When a defect pair of a carbon dopant on an oxygen site and an indium dopant on a hafnium site in monoclinic HfO2 (charge +3, on the O site with 3 Hf at 2.04 to 2.14 Å, atom: O with 1 C at 1.40 Å and 2 Hf at 2.13 to 2.18 Å, 1.4 Å from the defect) is calculated with PBEsol ΔSCF on r²SCAN geometries (remark: such values missed their lab check), the O 1s binding energy shift with respect to the corresponding site in the pristine bulk is 2.38 eV and the ΔEB(O 1s) relative to the perfect-crystal O site average is 2.15 eV.
We ran r²SCAN with a full core hole on an O atom (neighbours In at 2.07 Å (which has 5 O), In at 2.16 Å (5 O), In at 2.17 Å (5 O), In at 2.30 Å (5 O)) in amorphous indium gallium zinc oxide with an atomic ratio of In:Ga:Zn = 3:2:1 (defect-free, quenched sample 6, 1 eV broadening, energy scale calibrated to ZnO's measured peak) (remark: such values missed their lab check; a learned potential made the glass) and found that its O K-edge absorption onset at a cross section of 0.25 Mb is 531.77 eV, its E_centroid (O K-edge XAS, 528–548 eV) is 538.37 eV, its energy position of peak 1 of 2 in the O K-edge X-ray absorption near-edge structure is 533.1 eV and its energy of the 2nd of 2 peaks in the O K-edge XANES is 538.2 eV.
We ran DD-PBE0 on HSE06 geometries on a technetium dopant on a titanium site in rutile TiO2 (space group P4_2/mnm) (charge +1, spin 1, about C2 symmetry, nucleus: Tc with 6 O at 1.85 to 2.04 Å, part of the defect and with the most spin) and found that its Voronoi atomic spin population ρ is 1.494 electrons.
When a single Si vacancy on WSi2(103) (C11b structure, Si/W termination) (ideal cut) is calculated with GGA-PBEsol (remark: the same calculation in r2SCAN missed its lab check on pure metals' adatoms; this ideal face wouldn't be stable in equilibrium), the hopping barrier along [010] is 0.91 eV and the energy barrier to migration at right angles to [010] is 1.57 eV.
We ran ωB97M-V/SMD//B3LYP-D4 on the TiF3-NH2 + H3O⁺ acid hydrolysis reaction (aq, Ti–N cleavage, cluster model of oxidized Ti nitride surface) (3 further explicit waters, etchant at 1 mol/L, hydrolysis) (remark: this method missed its lab check; the metal has fewer neighbors than in many solids, so may react far more easily than its film; the metal may hold too few waters; ωB97M-V's barriers on metals are below measured ones) and found that its gas-phase electronic energy component of the Gibbs free energy of activation at 25 °C is 70.3 kJ/mol, its continuum solvation correction ΔΔG_solv to the free-energy barrier at 25 °C is -5.6 kJ/mol, its ΔZPE‡ at 25 °C is -2.4 kJ/mol, its thermal correction to ΔH‡ at 25 °C (ZPE not included) is 1.6 kJ/mol and its entropic contribution (−TΔS‡) to the Gibbs free energy of activation at 25 °C is -3.4 kJ/mol.
When fluorine at an interstitial site in hexagonal C1 Mo1 (space group P-6m2) (most stable site, F next to 3 Mo and 6 C) is calculated with r²SCAN, the F LVM energy (lowest of 3 modes, fixed host) is 43 meV, the F vibrational energy ħω (middle of three modes, frozen host lattice) is 97 meV and the highest of the three localised-mode energies of fluorine (frozen host) is 97 meV.
We ran PBEsol on rescaled r²SCAN geometries on cubic Co1 Si2 (space group Fm-3m) and found that its formation energy from the elements is -0.58 eV/atom. Experiment gives it a formation enthalpy of -24.6 kcal/mol (298 K).
When decomposition of adsorbed SiF(CH3)3 to adsorbed SiF(CH3)2 and adsorbed CH3 on the Pt(111) surface is calculated with optB88-vdW//rev-vdW-DF2 (remark: not checked against measurements), the reaction energy with each species adsorbed separately is -0.98 eV.